Computed values

When a top Hf atom (originally bonded to 6 F) carrying 3 OCH3 (the surface has 3 F fewer) on HfF<sub>4</sub>(-111) surface (1.78 nm² surface cell) is calculated with r2SCAN+rVV10, the Bader net atomic charge (NAC) of Hf is 2.75 e, the combined Bader charge of the ligands is -1.80 e, the Δz of the Hf atom (positive outward) is 0.02 Å, the shortest Hf-surface bond distance, d<sub>min</sub> is 2.12 Å and the number of surface atoms still bonded to the Hf atom is 3.

We ran r2SCAN on a Hf-for-Al substitution (HfAl) in cubic AlGa<sub>3</sub>P<sub>4</sub> (P-43m, No. 215) (chemically ordered alloy) and found that its net atomic charge of Hf from Bader analysis, defect charge state +1 is 1.94 e, its net atomic charge of Hf from Bader analysis, defect charge state 0 is 1.77 e and its net atomic charge of Hf from Bader analysis, defect charge state -1 is 1.64 e.

We ran r2SCAN+rVV10 on a top Hf atom (originally bonded to 6 F) carrying 3 Me2amd (the surface has 3 F fewer; Me2amd = N,N'-dimethylacetamidinate) on amorphous HfF4 (1.39 nm² cell) (remark: a state may be metastable; one site of one small amorphous model) and found that its Bader net atomic charge (NAC) of Hf is 2.65 e, its combined Bader charge of the ligands is -1.61 e, its Δz of the Hf atom (positive outward) is 2.10 Å, its shortest Hf-surface bond distance, d<sub>min</sub> is 2.16 Å and its number of surface atoms still bonded to the Hf atom is 2.

We ran r2SCAN+rVV10 on a top Hf atom (originally bonded to 6 F; already out on the surface, 6.3 Å from its lattice site) carrying 3 SCH3 (the surface has 3 F fewer) on fluorinated m-HfO<sub>2</sub>(-111) with 18.3 F/nm² (surface: rebuilt, cell area: 1.31 nm²) (remark: includes a rearrangement of the surface; the surface has many rebuilt forms, and lower ones may exist; the surface is metastable, as it has a lower form) and found that its Bader net atomic charge (NAC) of Hf is 2.49 e, its combined Bader charge of the ligands is -1.40 e, its Δz of the Hf atom (positive outward) is -0.16 Å, its shortest Hf-surface bond distance, d<sub>min</sub> is 2.21 Å and its number of surface atoms still bonded to the Hf atom is 2.